Computed values

[r2SCAN meta-GGA] IrO2F2 [I4_1md, tetragonal]: total magnetic moment per atom = 0.00 μ_B/atom
[DFT (PBE)] SnNi2Sc [P6_3/mmc, hexagonal]: total magnetic moment per atom = 0.00 μ_B/atom
[DFT (PBEsol)] Ni3CoH [Pm-3m, cubic]: total magnetic moment per atom = 0.63 μ_B/atom
[r²SCAN+rVV10] SnTlCsTe3 [Cmcm, orthorhombic]: total magnetic moment per atom = 0.00 μ_B/atom
[r2SCAN meta-GGA] LuOF (lutetium oxyfluoride) [I4_1md, tetragonal]: total magnetic moment per atom = 0.00 μ_B/atom
[r²SCAN+rVV10] V3O6P [P-1, triclinic]: total magnetic moment per atom = 0.00 μ_B/atom
[DFT (PBE)] MnCoSb2 [P-3m1]: total magnetic moment per atom = 1.02 μ_B/atom
[r2SCAN meta-GGA] In9Co2Na [P6/mmm, hexagonal] (remark: the magnetic order is undecided): total magnetic moment per atom = 0.00 μ_B/atom
[r2SCAN meta-GGA] RuNiRe2 [Cmcm, orthorhombic]: total magnetic moment per atom = 0.00 μ_B/atom
[r2SCAN meta-GGA] PdIr3Na2B4 [C2, monoclinic]: total magnetic moment per atom = 0.00 μ_B/atom
[r²SCAN+U] Sr2MnP3O11 [P2_1/c, monoclinic] (remark: the magnetic order is undecided): total magnetic moment per atom = 0.24 μ_B/atom
[r²SCAN+rVV10] MnAgCs2Te4 [I-4m2, tetragonal]: total magnetic moment per atom = 0.00 μ_B/atom
[r²SCAN+U] CoCrO(PO4) [Pnma]: total magnetic moment per atom = 0.00 μ_B/atom
[DFT (PBE)] CrClF [Pmmn, orthorhombic]: total magnetic moment per atom = 0.00 μ_B/atom
[HSE06 hybrid DFT] CdSrO2 [R-3m, rhombohedral]: total magnetic moment per atom = 0.00 μ_B/atom
[r²SCAN+rVV10] Ni2SbF6 [P-31m]: total magnetic moment per atom = 0.33 μ_B/atom